First-principles data

Formula, Symmetry, lab value, Method, Result
monoclinic CrVO₅, "Cc, #9", -, r²SCAN+U, density 4.39 g/cm3; signed distance to the hull of all other phases (positive above) 121 meV/atom
orthorhombic TlMnO₄, "Pnma, #62", -, r²SCAN, density 5.73 g/cm3; signed distance to the hull of all other phases (positive above) 112 meV/atom; cohesion energy 4.00 eV per atom
cubic Ni₄CoFe₄S₈, "F4̄3m, #216", "Ni4CoFe4S8 (pentlandite, Fm-3m): density 4.8 g/cm³", GGA-PBE, density 5.36 g/cm3; cohesion energy 4.44 eV per atom; density of states at the Fermi energy 0.50 per eV per atom
RbP2N3Se, P21, -, r²SCAN+rVV10, density 3.73 g/cm3; signed distance to the hull of all other phases (positive above) 28 meV/atom; cohesion energy 4.30 eV per atom
orthorhombic TaV₂B₂, "Pmc2₁, #26", -, r²SCAN, density 9.40 g/cm3; signed distance to the hull of all other phases (positive above) 37 meV/atom; cohesion energy 6.71 eV per atom; density of states at the Fermi energy 0.31 per eV per atom
Mn2Cu5GaAs2, I4/mmm, -, r²SCAN+rVV10, density 7.93 g/cm3; cohesion energy 3.87 eV per atom; density of states at the Fermi energy 0.227 per eV per atom
hexagonal La₅Pb₃Se, "P6₃/mcm, #193", -, r²SCAN, density 7.83 g/cm3; signed distance to the hull of all other phases (positive above) -13 meV/atom; cohesion energy 4.58 eV per atom; density of states at the Fermi energy 0.47 per eV per atom
BiBO3, Cc, -, r²SCAN+rVV10, density 7.04 g/cm3; signed distance to the hull of all other phases (positive above) 17 meV/atom; cohesion energy 5.51 eV per atom
orthorhombic Tl₂Ba₂O₅, "Pnma, #62", -, r²SCAN, density 7.67 g/cm3; signed distance to the hull of all other phases (positive above) -21 meV/atom; cohesion energy 4.26 eV per atom
Tl3SbSe3, R3m, -, r²SCAN+rVV10, density 7.58 g/cm3; signed distance to the hull of all other phases (positive above) 58 meV/atom; cohesion energy 2.93 eV per atom
Ni(OH)2, P-3m1, density 3.946 g/cm³ (β), r²SCAN+U+rVV10, density 4.07 g/cm3; signed distance to the hull of all other phases (positive above) -15 meV/atom
FeGaRh2O6, P-6m2, -, r²SCAN+U, density 6.67 g/cm3; signed distance to the hull of all other phases (positive above) 32 meV/atom
tetragonal SrLaAsTe, "P4/mmm, #123", -, r²SCAN+rVV10, density 5.43 g/cm3; cohesion energy 4.75 eV per atom
MnGeO3, Fddd, "MnGeO3 (orthopyroxene, Pbca): density 4.777 g/cm³ (calculated from lattice constants, X-ray diffraction)", r²SCAN+U, density 5.33 g/cm3
antifluorite Be₂Si, -, -, LAK, density 2.08 g/cm3; density of states at the Fermi energy 0.115 per eV per atom
orthorhombic Ba₂Ca₂Mn₃O₉, "Imm2, #44", -, r²SCAN, density 5.26 g/cm3; cohesion energy 5.35 eV per atom
orthorhombic NbVP, "Pnma, #62", -, r²SCAN, density 6.94 g/cm3; signed distance to the hull of all other phases (positive above) -87 meV/atom; cohesion energy 5.82 eV per atom; density of states at the Fermi energy 0.60 per eV per atom
tetragonal Sc₄BeSi₅, "P4/m, #83", -, r²SCAN, density 3.33 g/cm3; cohesion energy 4.93 eV per atom; density of states at the Fermi energy 0.34 per eV per atom
monoclinic LaYMgHfO₆, "P2₁, #4", -, r²SCAN, density 6.92 g/cm3; signed distance to the hull of all other phases (positive above) 44 meV/atom; cohesion energy 6.95 eV per atom
monoclinic Pa₂Mo₂O₁₁, "C2/m, #12", -, r²SCAN, density 4.71 g/cm3
monoclinic Cs₃CoO₃(O₃), "C2/m, #12", -, r²SCAN+U, density 4.12 g/cm3
AuCd2, Fm-3m, -, r²SCAN, density 10.18 g/cm3; signed distance to the hull of all other phases (positive above) 8 meV/atom; cohesion energy 2.04 eV per atom; density of states at the Fermi energy 0.38 per eV per atom
YAg3, I4/mmm, -, r²SCAN, density 8.51 g/cm3; cohesion energy 3.39 eV per atom; density of states at the Fermi energy 0.51 per eV per atom
Co2O3, Pbcn, Co2O3 (phase not stated): density 5.18 g/cm³ (288 to 298 K), r²SCAN+U, density 6.70 g/cm3; signed distance to the hull of all other phases (positive above) 93 meV/atom